Computed values

At the HSE06 level, a Ge-on-Al substitution next to a N monovacancy in wurtzite AlN (net spin 1 μB at charge +1 and 0 μB at charge 0) (remark: such energies were too low in their lab check) shows a vertical emission energy if radiative (electron capture at charge +1) of 1.39 eV, a vertical photoionization energy (electron release from charge 0) of 3.00 eV, a vertical emission energy if radiative (hole capture at charge 0) of 2.59 eV and a vertical photoionization energy (hole release from charge +1) of 4.20 eV.
At the HISS level, interstitial Ni in alpha-Al2O3 (R-3c) (net spin 1 μB at charge +3 and 2 μB at charge +2) (remark: such values missed their lab check) shows a vertical emission energy if radiative (electron capture at charge +3) of 6.89 eV and a vertical photoionization energy (hole release from charge +3) of 2.56 eV.
At the r2SCAN level, a Si-on-Hf substitution next to a Si-on-Hf substitution in monoclinic HfO2 (net spin 1 μB at charge -1 and 0 μB at charge -2) (remark: one charge is never the lowest (negative U); the host also self-traps holes; such energies were too low in their lab check) shows a vertical emission energy if radiative (hole capture at charge -2) of 2.85 eV.
At the DD-r2SCAN level, a C-on-O substitution next to an interstitial Cu atom in quartz (SiO2) (P3_221) (net spin 1 μB at charge -2 and 0 μB at charge -3, in a metastable form at charge -2) (remark: one charge is never the lowest (negative U); an unsure charge correction; such values missed their lab check) shows a vertical emission energy if radiative (electron capture at charge -2) of 1.63 eV, a vertical photoionization energy (electron release from charge -3) of 4.17 eV, a vertical emission energy if radiative (hole capture at charge -3) of 6.41 eV and a vertical photoionization energy (hole release from charge -2) of 8.95 eV.
At the DD-r2SCAN level, a P-on-C substitution next to a C self-interstitial in 4H-SiC (on the quasi-cubic site of C, net spin 1 μB at charge +2 and 0 μB at charge +1, in a metastable form at charge +1) (remark: the pair isn't bound at some charges; such values missed their lab check) shows a vertical emission energy if radiative (electron capture at charge +2) of 1.64 eV, a vertical photoionization energy (electron release from charge +1) of 2.72 eV, a vertical emission energy if radiative (hole capture at charge +1) of 0.78 eV and a vertical photoionization energy (hole release from charge +2) of 1.86 eV.
At the HISS level, C on O's site in monoclinic ZrO2 (P21/c) (on the O site with 4 Zr neighbours at a mean 2.21 Å, net spin 1 μB at charge +1 and 0 μB at charge 0, in a metastable form at charge +1) (remark: one charge is never the lowest (negative U); such values missed their lab check) shows a vertical emission energy if radiative (electron capture at charge +1) of 1.38 eV and a vertical photoionization energy (electron release from charge 0) of 3.85 eV.
According to r2SCAN, a C-on-Si substitution next to a C-on-Si substitution in beta-Si3N4 (net spin 0 μB at charge 0 and 1 μB at charge -1, in a metastable form at charge 0) (remark: one charge is never the lowest (negative U); the pair isn't bound at some charges; such energies were too low in their lab check) has a vertical emission energy if radiative (electron capture at charge 0) of 1.87 eV, a vertical photoionization energy (electron release from charge -1) of 3.54 eV, a vertical emission energy if radiative (hole capture at charge -1) of 1.45 eV and a vertical photoionization energy (hole release from charge 0) of 3.11 eV.
According to DD-r2SCAN, a Sb-on-Hf substitution in HfZrO4 (Pc) (net spin 0 μB at charge +1 and 1 μB at charge 0) (remark: one charge is never the lowest (negative U); the host also self-traps holes; such values missed their lab check) has a vertical emission energy if radiative (hole capture at charge 0) of 2.44 eV and a vertical photoionization energy (hole release from charge +1) of 5.69 eV.